DFT results

Co_6 cluster on monolayer WS2, lowest-energy structure found, unreacted with the surface
functional: r²SCAN+rVV10
remark: this method missed its lab check; rests on an intact structure that is metastable against reacting with the surface; the reference is hcp Co, though this method puts fcc lower
formation energy per atom with respect to bulk metal: 1.97 eV

3-atom Rh cluster on β-Si3N4(10-10) with 4.5 NH2 and 4.5 NH per nm², lowest-energy structure found, unreacted with the surface
functional: PBEsol
remark: the same calculation in r2SCAN+rVV10 missed its lab check; may include a change of the surface itself; the flat form isn't level
formation energy per atom with respect to bulk metal: 2.94 eV
cluster binding energy per atom with respect to atoms in vacuum (> 0 if bound): 3.73 eV

a 6-atom Co cluster on bare RuO2(110), lowest form found, unreacted with the surface
functional: r²SCAN+rVV10
remark: this method missed its lab check; the slab's magnetism may be an artefact; the reference is hcp Co, though this method puts fcc lower
formation energy per atom with respect to bulk metal: 0.75 eV

a 2-atom W cluster on TiN(111), with a full layer of O in the places of the next N, and H on one O in three, lowest form found, unreacted with the surface
functional: RPBE
remark: the same calculation in r2SCAN+rVV10 missed its lab check; rests on an intact structure that is metastable against reacting with the surface; an idealized termination
formation energy per atom with respect to bulk metal: 4.76 eV
cluster binding energy per atom with respect to atoms in vacuum (> 0 if bound): 2.90 eV